Simulation summary

With r2SCAN, we obtain for Ta at the Σ17 (410)[001] symmetric tilt grain boundary in fcc Cu (substituting for Cu, 1.26 solute atoms per nm²) a smallest distance between an tantalum atom and any copper atom of 2.65 Å, a Bader charge of the Ta solute of 1.27 e and an additional expansion perpendicular to the boundary plane vs. the clean boundary of 0.01 Å.
Calculations on a 5-atom Au cluster on bare CoSi2(111), ending in a Si-Co-Si trilayer (lowest form found, unreacted with the surface) with r²SCAN+rVV10 (remark: this method missed its lab check; a larger cell may hold a lower, longer shape) yield a cluster binding energy per atom vs. separated adatoms on the surface (positive = bound) of -0.33 eV, a binding energy of one atom to the rest of the adsorbed cluster, relative to an isolated adatom (positive if bound) of -0.32 eV, an energy per metal atom referenced to the bulk phase of the metal of -0.01 eV, an E_b = (E_slab + n E_atom − E_cluster/slab)/n of 3.83 eV and an E_3 + E_2 − E_N (adsorbed clusters, N the total number of atoms) of 0.05 eV.
Calculations on the C_Si-C_Si associate in beta-Si3N4 (overall spin moment 1 μB when the defect charge is +1, 0 μB when it is 0, metastable arrangement when it is +1) with r²SCAN + one-dimensional multiphonon theory with HSE06 coupling (remark: the pair isn't bound at some charges; from an extrapolated curve; such values missed their lab check badly, and real capture can be far faster) yield a σ_p(T = 300 K) for direct multiphonon capture of a hole at a defect of charge 0 of 1.8e-15 cm².
With r²SCAN+rVV10, we obtain for the etch step (*CH2)(*O)2SiF + H(g) → (*CH2)(*O)SiHF + *O• (H• breaking the Si-O back bond, from the Si side; CH2 in place of one of the site's O neighbours) on α-cristobalite SiO2 cut along the (101) plane and hydroxylated to 4.9 Q³ Si–OH groups per nm² (lateral cell size: 1.63 nm²) (remark: the saddle may be that of another motion) a change in surface-normal dipole per cell at the TS vs. the pre-reaction surface (outward positive) of 0.07 e Å.
With PBEsol ΔSCF on r²SCAN+rVV10 geometries, we obtain for a C atom (in C16H40N4Ta; bonded to 2 H, N and C; one of 6 alike) of reacted Ta(NtBu)(NEt2)3 (turned into C16H40N4Ta (with H from the slab, on O)) on hydroxylated m-HfO2(-111) slab with 2.3 singly coordinated and 2.3 bridge-bonded OH groups per nm² of surface (adsorbed at a surface density of 0.57 × 10¹⁴ per cm²) (remark: not checked against measurements; other products may be lower) a core-level C 1s binding-energy shift (relative to C bonded to 2 H, N and C in gaseous Ta(NtBu)(NEt2)3, a mean over 6 such atoms) of -0.51 eV.
With PBEsol, we obtain for the W impurity on the (111) surface of Ir (No. 225) (W adatom in a terrace hcp hollow of the unreconstructed stepped (332) surface, 12.5 Å terraces separated by close-packed B steps with triangular microfacets, one adatom per 8.1 Å of step) a W magnetic moment of 0.0 μ_B.
Calculations on the reaction GaCl3(g) + H* → GaCl2* + HCl(g) (exchange with a surface group; the two bonds swap partners) at a surface Ge atom on Ge(111)-H surface (1.25 nm² simulation cell) with RPBE//r²SCAN+rVV10 (remark: not checked against measurements) yield a barrier height referenced to the adsorbed state of 1.32 eV, a TS energy vs. separated reactants of 1.32 eV and a reverse activation barrier measured from the adsorbed final state of 0.92 eV.
Calculations on the Ca_Ga-V_O associate in monoclinic Ga2O3 (charge +2, spin 1/2, on the Ga site with 4 O at a mean 1.84 Å and the O site with 3 Ga at a mean 1.91 Å, about C1 symmetry, nucleus: Ga with 4 O at 1.82 to 1.85 Å, 3.33 Å from the atom with the most spin) with r²SCAN on HSE06 geometries yield a ⁶⁹Ga quadrupolar coupling constant C_Q of 17.0 MHz and a spin density integrated over the atom's Voronoi cell of -0.002 electrons.